Within r²SCAN, rhombohedral Ba2Sr2Zn3 intermetallic (R-3m) is found to have a unscreened plasma energy of free electrons of 2.72 eV, a least unscreened plasma energy over polarisations of 2.62 eV, a lowest plasmon of 8.67 eV, a plasmonic quality −ε1/ε2 at 633 nm of 0.42, a sunlight absorbed by an opaque piece of 40 % and a daylight through a 10 nm film of 42 %. Within r²SCAN, orthorhombic Mg7Rh2In2 intermetallic (Immm) is found to have a unscreened plasma energy of free electrons of 4.92 eV, a least unscreened plasma energy over polarisations of 4.31 eV, a lowest plasmon of 12.63 eV, a plasmonic quality −ε1/ε2 at 633 nm of 0.27, a sunlight absorbed by an opaque piece of 33 % and a daylight through a 10 nm film of 23 %. Within r²SCAN+rVV10, hexagonal Se3TeY4 (P63/mmc) is found to have a unscreened plasma energy of free electrons of 2.72 eV, a least unscreened plasma energy over polarisations of 2.13 eV, a lowest plasmon of 15.43 eV, a plasmonic quality −ε1/ε2 at 633 nm of 1.8, a sunlight absorbed by an opaque piece of 38 % and a daylight through a 10 nm film of 70 %. Y6GeSi2Se3 (C2/m) was studied in r²SCAN, where its unscreened plasma energy of free electrons equals 2.09 eV, its least unscreened plasma energy over polarisations equals 1.86 eV, its lowest plasmon equals 15.52 eV, its sunlight absorbed by an opaque piece equals 61 %, its daylight through a 10 nm film equals 43 % and its width of hyperbolic range equals 0.00 eV.